We ran DFT (PBEsol) on ordered W0.5Mo0.5O3 (space group P4mm, tetragonal) (under biaxial strain of -0.8% in the (001) plane) (remark: without LO-TO splitting) and found that its maximum zone-center phonon frequency (no LO-TO splitting) is 1036 cm-1.
When zinc-blende Si0.5Ge0.5 (space group F-43m, cubic) is calculated with DFT-LDA, the E_f is 0.0 eV/atom.
We ran DFT (PBEsol) on Co2GeS2Se (space group P21) (-2.4% biaxial strain in the (010) plane) (remark: doubtful) and found that its energy difference ΔE with respect to the unstrained lattice is 20.90 meV atom⁻¹.
We ran r2SCAN meta-GGA on CsPbBr3 (space group I4/mcm) and found that its ΔE (vs. Pnma phase) is 5.10 meV atom⁻¹.
We ran r2SCAN meta-GGA on a sheet of ZrPtS2Se2 (+1.6% biaxial strain in its plane) (remark: doubtful) and found that its electron affinity χ is 5.3 eV.
We ran DFT (PBEsol) on GeS (space group R3m, rhombohedral) (-2% uniaxial deformation along [0001]) (remark: doubtful) and found that its maximum first-shell bond length around germanium is 2.783 Å.
When WCrN (space group P4/nmm, tetragonal) (+2% uniaxial deformation along [110]) is calculated with DFT (PBE), the density of states within about 0.2 eV of the Fermi energy is 0.517 states/eV per atom, the energy difference ΔE with respect to the unstrained lattice is 6.663 meV atom⁻¹ and the uniaxial stress (tension positive) is 10.40 GPa.
We ran DFT (PBEsol) on MoSnO4 (space group Pmn21, orthorhombic) and found that its magnetization M is 0.3 Bohr magnetons per atom.